## monoclinic InGaS₂ [Pm]
PET-MAD-S 1.6+D3(BJ) (machine-learned potential) results
shear modulus (Hill average): 20.03 GPa
Young's modulus (Hill average): 50.44 GPa

## HgCd4S4Se [I-4m2]
PET-OMAD-S (machine-learned potential) results
shear modulus (Hill average): 15.42 GPa
Young's modulus (Hill average): 42.49 GPa
elastic constant C11: 85.41 GPa
elastic constant C12: 37.47 GPa
elastic constant C13: 52.39 GPa
elastic constant C33: 67.78 GPa

## D022 TiAl3 [I4/mmm]
MACE-MPA-0 (machine-learned potential) results
shear modulus (Hill average): 86.32 GPa
Young's modulus (Hill average): 211.0 GPa
elastic constant C11: 199.5 GPa
elastic constant C12: 118.3 GPa
elastic constant C13: 64.46 GPa
elastic constant C33: 245.6 GPa
measured: shear modulus 93 GPa (tI8, polycrystal, average of single-crystal constants), Young's modulus 215 GPa, C11 217.7 GPa (tetragonal, single crystal), C12 57.7 GPa (tetragonal, single crystal), C13 45.5 GPa (tetragonal, single crystal), C33 217.5 GPa (tetragonal, single crystal)

## rhombohedral InAl₃O₆ [R3], on the lattice of GaAl3O6
DFT (PBE) results
shear modulus (Hill average): 129.3 GPa
Young's modulus (Hill average): 333.5 GPa
elastic constant C11: 478.3 GPa
elastic constant C12: 210.1 GPa
elastic constant C13: 153.3 GPa

## cubic ScNiAs [F4̄3m]
MACE-MPA-0 (machine-learned potential) results
shear modulus (Hill average): 68.11 GPa
Young's modulus (Hill average): 174.9 GPa
elastic constant C11: 209.1 GPa
elastic constant C12: 97.65 GPa
elastic constant C44: 77.91 GPa
Poisson's ratio (Hill average): 0.284

## antifluorite Ir₂P
PET-OMat-S (machine-learned potential) results
shear modulus (Hill average): 78.05 GPa
Young's modulus (Hill average): 213.7 GPa
elastic constant C11: 552.4 GPa
elastic constant C12: 131.8 GPa
elastic constant C44: 34.22 GPa
Poisson's ratio (Hill average): 0.369

## monoclinic NaCrO₂ [C2/m]
DFT-LDA results
shear modulus (Hill average): 88.32 GPa
Young's modulus (Hill average): 220.0 GPa
largest spin moment on one atom: 2.198 μB
Poisson's ratio (Hill average): 0.246
longitudinal speed of sound in a polycrystal: 7.485 km/s
transverse speed of sound in a polycrystal: 4.347 km/s

## trigonal Sn₂SSe₃ [P3m1]
DFT-LDA results
shear modulus (Hill average): 21.83 GPa
Young's modulus (Hill average): 55.10 GPa
elastic constant C11: 119.8 GPa
elastic constant C12: 33.35 GPa
elastic constant C13: 21.57 GPa

## wurtzite InP
PET-OMat-S (machine-learned potential) results
shear modulus (Hill average): 31.41 GPa
Young's modulus (Hill average): 79.72 GPa
elastic constant C11: 102.1 GPa
elastic constant C12: 41.42 GPa
elastic constant C13: 27.72 GPa
elastic constant C33: 120.0 GPa
measured: InP (F-43m): shear modulus 34 GPa, Young's modulus 95 GPa (polycrystal)

## monoclinic In₃Ga₃PSb₅ [Cm]
PET-OMAD-S (machine-learned potential) results
shear modulus (Hill average): 23.08 GPa
Young's modulus (Hill average): 59.60 GPa

## Rb5Cl4I [P4/mmm]
DFT (PBE) results
shear modulus (Hill average): 4.85 GPa
Young's modulus (Hill average): 12.64 GPa
elastic constant C11: 17.91 GPa
elastic constant C12: 8.21 GPa
elastic constant C13: 3.64 GPa

## orthorhombic CuInAsCl [I2₁2₁2₁]
PET-OMat-S (machine-learned potential) results
shear modulus (Hill average): 13.09 GPa
Young's modulus (Hill average): 34.88 GPa

## tetragonal CoPt₂Ni [I4̄m2]
EAM (force field) results
shear modulus (Hill average): 59.64 GPa
Young's modulus (Hill average): 164.6 GPa
elastic constant C11: 270.4 GPa
elastic constant C12: 206.8 GPa
elastic constant C13: 204.6 GPa
elastic constant C33: 279.9 GPa

## rhombohedral Bi₃AlO₆ [R3]
SevenNet-l3i5 (machine-learned potential) results
shear modulus (Hill average): 15.32 GPa
Young's modulus (Hill average): 43.57 GPa
elastic constant C11: 161.9 GPa
elastic constant C12: 129.2 GPa
elastic constant C13: 61.31 GPa
elastic constant C33: 91.65 GPa

## cubic Ba₂OsAlO₆ [Fm3̄m]
MACE-MPA-0 (machine-learned potential) results
remark: not the ground state
shear modulus (Hill average): 74.23 GPa
Young's modulus (Hill average): 192.0 GPa
elastic constant C11: 219.9 GPa
elastic constant C12: 122.3 GPa
elastic constant C44: 98.40 GPa
Poisson's ratio (Hill average): 0.293

## rhombohedral CsGeI₃
PET-OMAD-S (machine-learned potential) results
shear modulus (Hill average): 7.82 GPa
Young's modulus (Hill average): 19.62 GPa
elastic constant C11: 27.27 GPa
elastic constant C12: 8.18 GPa
elastic constant C13: 8.63 GPa
elastic constant C33: 17.02 GPa